DFT-HSE06 run on NiCu11Sn4 in Pmm2, neutral Sn-on-Cu antisite (site 1 of 6), 32-atom cell finished: mean density of states in a window of roughly ±0.4 eV centred on EF = 0.214 states/eV per atom
DFT-PBEsol run on YB₂C₂ in P4/mbm, No. 127, neutral missing B atom (v_{B}), 40 atoms/cell finished: mean density of states in a window of roughly ±0.4 eV centred on EF = 0.154 states/eV per atom
OFR2 run on Ta2Co3Si in P63/mmc, Sb substituting for Si, 1 in 6 finished: mean density of states in a window of roughly ±0.4 eV centred on EF = 0.995 states/eV per atom
DFT-r2SCAN run on Cu₂In in Fd3̄m, No. 227, Mg substituting for In (Mg_{In}), 1 out of 8 (remark: doubtful) finished: mean density of states in a window of roughly ±0.4 eV centred on EF = 0.321 states/eV per atom
DFT-PBEsol run on NiAl₂O₄ spinel, Mg substituting for Ni (Mg_{Ni}), 1 out of 4 finished: mean density of states in a window of roughly ±0.4 eV centred on EF = 0.341 states/eV per atom, spin polarisation in the vicinity of the Fermi level = -99.97 %, total spin moment ms of the cell = 6 μB, maximum spin magnetic moment on a single atom = 1.548 μB
r²SCAN+D3(BJ) run on TaSn₂S₄Se₂ in P3̄m1, No. 164 finished: mean density of states in a window of roughly ±0.4 eV centred on EF = 0.225 states/eV per atom
rVV10 run on Nb₂Te in P4/nmm, No. 129, S substituting for Te (S_{Te}), 1 out of 8 finished: mean density of states in a window of roughly ±0.4 eV centred on EF = 0.691 states/eV per atom
vdW-DF-cx run on Ti₄NbNi₃Ge₄ in Pm, No. 6, Pd substituting for Ni (Pd_{Ni}) (3-fold site), 1 out of 6 finished: mean density of states in a window of roughly ±0.4 eV centred on EF = 0.718 states/eV per atom
DFT-PBEsol run on V₆CoRh in Pm3̄, No. 200 finished: mean density of states in a window of roughly ±0.4 eV centred on EF = 1.006 states/eV per atom, GH = 115.4 GPa, aggregate Young's modulus Y (VRH) = 297.2 GPa, second-order elastic constant C11 = 435.6 GPa, second-order elastic constant C12 = 131.7 GPa, second-order elastic constant C44 = 95.92 GPa
BLYP run on Nb₂CrMn in P4/mmm, No. 123, neutral missing Nb atom (v_{Nb}), 32 atoms/cell finished: mean density of states in a window of roughly ±0.4 eV centred on EF = 1.026 states/eV per atom
DFT-r2SCAN run on Ag3AsO4 in P-43n, Co substituting for As, 1 in 4 finished: mean density of states in a window of roughly ±0.4 eV centred on EF = 0.292 states/eV per atom, spin polarisation in the vicinity of the Fermi level = -9.68 %, total spin moment ms of the cell = 5.999 μB, maximum spin magnetic moment on a single atom = 2.973 μB
DFT-HSE06 run on L12 FePd₃, Pb substituting for Pd (Pb_{Pd}), 1 out of 24 finished: mean density of states in a window of roughly ±0.4 eV centred on EF = 0.374 states/eV per atom, spin polarisation in the vicinity of the Fermi level = -32.26 %, maximum spin magnetic moment on a single atom = 3.878 μB
DFT-PBEsol run on YRhAuAg in Pmmm, No. 47, Cd substituting for Ag (Cd_{Ag}), 1 out of 8 finished: mean density of states in a window of roughly ±0.4 eV centred on EF = 0.302 states/eV per atom
optB88-vdW run on Ta₃Mo₃C₄N₂ in P2, No. 3 finished: mean density of states in a window of roughly ±0.4 eV centred on EF = 0.351 states/eV per atom
OFR2 run on Zr₄MoIn₃ in P4/mmm, No. 123, Hf substituting for Zr (Hf_{Zr}) (13-fold site), 1 out of 16 finished: mean density of states in a window of roughly ±0.4 eV centred on EF = 0.646 states/eV per atom
DFT-PBEsol run on CuInSn₂ in P4/mmm, No. 123, neutral Sn on the Cu site (Sn_{Cu}), 32 atoms/cell finished: mean density of states in a window of roughly ±0.4 eV centred on EF = 0.435 states/eV per atom
r²SCAN+SOC run on W5GeSi9 in I4mm, Nb substituting for W (site 1 of 5), 10% Nb finished: mean density of states in a window of roughly ±0.4 eV centred on EF = 0.164 states/eV per atom
r²SCAN+SOC run on GaSiTe₄ in I4̄, No. 82 finished: mean density of states in a window of roughly ±0.4 eV centred on EF = 0.564 states/eV per atom
GFN1-xTB (tight binding) run on Nb₂PdS₄ in P1̄, No. 2 finished: mean density of states in a window of roughly ±0.4 eV centred on EF = 0.805 states/eV per atom
rVV10 run on NbW₃Se₇Te in P3m1, No. 156, Bi substituting for W (Bi_{W}) (site 1 of 3), 1 out of 9 finished: mean density of states in a window of roughly ±0.4 eV centred on EF = 0.367 states/eV per atom
DFT-PBEsol run on ordered InAs₀.₆Sb₀.₄ in C2/m, No. 12, neutral missing Sb atom (v_{Sb}), 30 atoms/cell finished: mean density of states in a window of roughly ±0.4 eV centred on EF = 0.456 states/eV per atom
MS-B86bl run on δ′-Ti₂N finished: mean density of states in a window of roughly ±0.4 eV centred on EF = 0.453 states/eV per atom
r²SCAN+SOC run on WSn₃S₄Se₄ in R3m, No. 160, P substituting for S (P_{S}) (next to 3 Sn), 1 out of 8 (remark: doubtful: the average over energy may be far from the value at the Fermi level itself, and can even change the other way) finished: mean density of states in a window of roughly ±0.4 eV centred on EF = 0.413 states/eV per atom
OFR2 run on MgLa₂Ir₃Ga₄ in P4̄m2, No. 115 finished: mean density of states in a window of roughly ±0.4 eV centred on EF = 0.678 states/eV per atom
DFT-PBEsol run on Fe₂NiGa in I4/mmm, No. 139, Hg substituting for Ga (Hg_{Ga}), 1 out of 9 finished: mean density of states in a window of roughly ±0.4 eV centred on EF = 0.873 states/eV per atom, spin polarisation in the vicinity of the Fermi level = -26.91 %, total spin moment ms of the cell = 41.87 μB, maximum spin magnetic moment on a single atom = 2.269 μB
DFT-PBEsol run on CaPt₂In₇ in Fmmm, No. 69, Zn substituting for In (Zn_{In}) (12-fold site), 1 out of 21 (remark: doubtful: it relaxed to a cell whose proportions differ from the given one's by over 8%) finished: mean density of states in a window of roughly ±0.4 eV centred on EF = 0.380 states/eV per atom
DFT-HSE06 run on Hf₁₅B₃C₂N₁₀ in C2/m, No. 12, near configuration finished: mean density of states in a window of roughly ±0.4 eV centred on EF = 0.181 states/eV per atom
DFT-PBEsol run on hcp Co in P6₃/mmc, No. 194 finished: mean density of states in a window of roughly ±0.4 eV centred on EF = 0.989 states/eV per atom, spin polarisation in the vicinity of the Fermi level = -45.51 %, maximum spin magnetic moment on a single atom = 1.639 μB; vs experimental value: ordered moment = 1.72 μB (for Co, 0 K, neutron diffraction)
DFT-HSE06 run on TiAl3-type Pd₃In, Rh substituting for Pd (Rh_{Pd}) (site 2 of 2), 1 out of 24 finished: mean density of states in a window of roughly ±0.4 eV centred on EF = 0.370 states/eV per atom
optPBE-vdW run on Fe4Pt3Ni in C2/m finished: mean density of states in a window of roughly ±0.4 eV centred on EF = 0.815 states/eV per atom, spin polarisation in the vicinity of the Fermi level = -25.82 %, maximum spin magnetic moment on a single atom = 2.764 μB
DFT-HSE06 run on Zr₃Nb₅C₄N₄ in P1, No. 1, neutral C on the N site (C_{N}) (site 2 of 4), 32 atoms/cell finished: mean density of states in a window of roughly ±0.4 eV centred on EF = 0.260 states/eV per atom
r²SCAN+D3(BJ) run on L12 Pt3Sn in Pm-3m, Zn substituting for Pt, 1 in 24 finished: mean density of states in a window of roughly ±0.4 eV centred on EF = 0.290 states/eV per atom